Calculated properties

gaseous Htriaz (name: 1,3-diisopropyltriazene) was studied in G0W0@ωB97X-D3(BJ)//ωB97X-D3(BJ), where its binding energy of occupied level 7, counted from the highest, with levels of like energy grouped equals 14.0 eV, its binding energy of occupied level 8, counted from the highest, with levels of like energy grouped equals 14.2 eV, its binding energy of occupied level 9, counted from the highest, with levels of like energy grouped equals 14.6 eV, its binding energy of occupied level 10, counted from the highest, with levels of like energy grouped equals 15.2 eV, its binding energy of occupied level 11, counted from the highest, with levels of like energy grouped equals 15.5 eV and its binding energy of occupied level 12, counted from the highest, with levels of like energy grouped equals 16.5 eV.
A Ga atom (bonded to 4 O; 3.55 Å from the defect) at an O vacancy (charge 0; the missing O was bonded to 3 Ga; nearest metals Ga at 1.4 Å, Ga at 1.7 Å, Ga at 2.5 Å, Ga at 3.3 Å and Ga at 3.4 Å) in Ga₂O₃ in the amorphous phase was studied in LAK on r²SCAN geometries (remark: such values missed their lab check; a learned potential made the glass), where its ⁷¹Ga NMR quadrupolar coupling parameter C_Q equals 16.1 MHz.
Within HSE06 on r²SCAN geometries, a Zn atom (bonded to 4 O; 3.52 Å from the defect) at an O vacancy with one H 2.7 Å away (charge -1; as H on metal; the missing O was bonded to 4 Zn; the metals nearest to the vacant site are Zn at 1.6 Å, Zn at 1.7 Å, Zn at 1.7 Å, Zn at 2.8 Å and Zn at 3.1 Å) in amorphous In-Zn-O with In:Zn = 1:5 (remark: such values missed their lab check; a learned potential made the glass; metals trap two of the electrons, and in HSE06 such forms are almost never as stable as charge +1) is found to have a ⁶⁷Zn quadrupolar coupling constant C_Q of 17.4 MHz.
Within PBEsol at r²SCAN's lattice, a vacancy of C next to interstitial H in C (space group Fd-3m) (charge -2, Cs symmetry) (remark: may depend on the cell's size and k-points) is found to have a H–C bond length at the defect of 1.123 Å.
Within r²SCAN ΔSCF on r²SCAN+rVV10 geometries, an N atom (bonded to 2 C and Sn, and to Mg of the surface; one of 3 alike) of intact adsorbed Sn(NMe2)4 on clean MgO(100) slab (θ = 0.71 nm⁻²) (remark: its lab check passed, but had no case like this) is found to have a N 1s binding energy (referenced to the vacuum level of the adsorbate-free surface, calibrated to one measured line) of 402.77 eV.
Within HSE06-D3(BJ)//r²SCAN+rVV10, the reaction Si-H* + CoCp2 → Si-C5H5* + CoH(C5H5) (ligand's swap with surface hydrogen) on dimerized Si(100)-(2×1), θ(H) = 1 ML, one H on every dimer atom (cell cross-section 1.18 nm² parallel to the surface) (remark: not checked against measurements; a spin crossing wasn't calculated; its electronic state is in doubt) is found to have an energy barrier from a local minimum to a saddle point, largest along the path of 1.35 eV, an apparent activation energy (TS relative to the separated reactants) of 0.75 eV and a barrier of the reverse reaction, largest rise from a local minimum to a saddle point of 0.25 eV.
A Zn atom (with a share of the trapped electrons; neighbours O at 1.94, 2.03 and 2.03 Å; nearest metal Zn at 2.47 Å; 1.72 Å from the defect) at an O vacancy (charge 0; the missing O was bonded to 5 Zn; nearest metals Zn at 1.7 Å, Zn at 1.8 Å, Zn at 2.0 Å, Zn at 2.1 Å and Zn at 2.5 Å) in amorphous In-Zn oxide (In:Zn = 1:2) was studied in r²SCAN ΔSCF (remark: not checked against measurements; a learned potential made the glass; it may ionize in a larger cell), where its zinc 2p core-level binding energy minus its mean value in the film without defects equals -0.10 eV.
Within PBEsol ΔSCF on r²SCAN geometries, an added O atom (bonded to 6 Ti at 2.13 to 2.25 Å; 1.2 Å into the electrode from the electrode's outer plane that the polarization points towards) at O on N's site (1.2 Å into the electrode from the electrode's outer plane that the polarization points towards) in a stack of o-phase Hf₀.₅Zr₀.₅O₂ MIM stack with TiN(111) as both electrodes (remark: atoms' shifts narrowly missed their lab check; one small model of the interface; the stack's own moments are left out; the shift's zero is unsure by a few tenths of an eV; includes this model's interface dipole) is found to have an O 1s XPS shift relative to the mean line of pristine orthorhombic-phase Hf₀.₅Zr₀.₅O₂, 3 to 5.5 Å from the metal of 0.25 eV, an initial-state part of the O 1s shift (relative to the mean line 3 to 5.5 Å from the metal in the orthorhombic Hf0.5Zr0.5O2 without the defect) of 0.87 eV and a final-state (screening) part of the O 1s shift (relative to the mean line 3 to 5.5 Å from the metal in the orthorhombic Hf0.5Zr0.5O2 without the defect) of -0.62 eV.
the surface reaction MoOF₄_ads → MoF₄_ads + O_ads on Mo(110) with 14.3 × 10¹⁴ cm⁻² of preadsorbed Zn (1.12 nm² of surface per periodic cell) was studied in harmonic transition-state theory on r²SCAN+rVV10//rev-vdW-DF2 (remark: the same calculation in rev-vdW-DF2 missed its lab check on clean surfaces' barriers; DFT didn't follow the whole path; may be too fast, as any rise to the separated fragments isn't counted), where its base-10 logarithm of the forward reaction rate constant in s⁻¹ at 200 °C equals -6.1, its base-10 logarithm of the forward reaction rate constant in s⁻¹ at 300 °C equals -2.8, its base-10 logarithm of the forward reaction rate constant in s⁻¹ at 400 °C equals -0.6 and its log10 of the probability of reaction per surface impingement from the gas at 300 °C equals -2.2.
rutile TiO₂ with 1 Ti replaced by Ga and 1 O by Cl in a supercell of 16 formula units (stress-free monoclinic cell (Cm), most stable ordering examined, axes of the rutile prototype with a ≤ b, constant-strain values for one domain at 0 K) was studied in r²SCAN+rVV10 with PBEsol's Born charges and ε∞ (remark: this method missed its lab check; the rutile cell can't hold a distortion that may lower it; the cell is polar, so this may be a frozen ferroelectric's response; undoped rutile TiO2 comes out much too soft), where its average static dielectric constant equals 143, its a-axis static dielectric constant equals 92.1, its static permittivity ε_b equals 92.1 and its static k value in the c direction equals 244.
Within HSE06 on r²SCAN geometries, a Zn atom (bonded to 4 O at 1.93 to 2.05 Å) in amorphous In-Ga-Zn oxide (In:Ga:Zn = 1:3:6) (defect-free, quenched sample 8) (remark: such values missed their lab check; a learned potential made the glass) is found to have a ⁶⁷Zn quadrupolar coupling constant C_Q of -18.6 MHz.
A C atom (in CHO2; bonded to H and 2 O) of reacted HCOOH (split into CHO2 (on Hf) and H (on O)) on hydroxylated (001) surface of monoclinic HfO₂ with 7.6 bridging OH groups per nm² (θ = 0.95 nm⁻²) was studied in HSE06 ΔSCF on r²SCAN+rVV10 geometries (remark: its lab check passed, but had no case like this; other products may be lower; less sure, as electrons probably drifted into a level that the hole pulls down), where its C 1s binding energy (referenced to the vacuum level of the adsorbate-free surface, calibrated to one measured line) equals 293.93 eV.